DFT results

mBEEF gives AlMn [Pm-3m, #221] a net magnetization of 1.68 μB per atom.